PbSnSi3Ge5 (P1); DFT-PBEsol; formation energy 0.10 eV atom⁻¹
MnRuO4(010) slab (Cmmm), 6.4-Å-thick slab; DFT-PBE (remark: doubtful); surface energy per unit area 0.70 J/m2
VSrN2(010) slab (P21/c), 11.0-Å-thick slab; DFT-PBEsol; avg. NN distance r_NN 1.962 angstrom; film thickness (nucleus to nucleus) 9.635 angstrom; separation of the closest pair of atoms 1.706 angstrom
InGaNSb (R3m); DFT-PBEsol; DOS near E_F (about ±0.2 eV) 0.240 states/eV per atom
VMoTe4 (P-6m2), neutral Mo vacancy, 24-atom host supercell; DFT (LDA); DOS near E_F (about ±0.4 eV) 0.685 states/eV per atom; spin polarization ratio near the Fermi energy -6.73 %; net μ_spin per cell 3.039 μB; largest on-site spin moment 0.798 μB
MgPbSeTe (R3m); HSE06@PBE; calculated largest E_g near the Fermi energy 0.831 eV; calculated energy separation between the highest filled and lowest empty states 0.831 eV
ordered PtGe0.5Si0.5 (Pmn21); SevenNet-0 (machine-learned potential); V/N 16.3 Å3/atom
ordered Hf0.6Zr0.4Se2 (P-3m1), P atom occupying a Se lattice site (site 1 of 5), substitution level 1/30; DFT-r2SCAN (remark: doubtful: it includes the strain energy of another functional's geometry); energy of substitution 2.25 eV